Calculated properties

Eu₃GaO (No. 221), uniaxially strained by +3% along [111] | PBE+SOC (remark: doubtful) | density of states within about 0.2 eV of the Fermi level 1.788 states/eV per atom
Pb₂HfNbO₆ (No. 123) | r2SCAN | density of states at the Fermi level 0.429 states/eV per atom
33R-carborundum | WC | formation energy -0.26 eV per atom [lab value: SiC (phase not stated): formation enthalpy = -65.3 kJ/mol (298 K)]
lanthanum yttriate (No. 164), under biaxial strain of +3.6% in the (0001) plane | MACE-MPA-0 (machine-learned potential) | energy relative to the unstrained cell 24.62 meV/atom | mean in-plane stress, positive in tension 6.590 GPa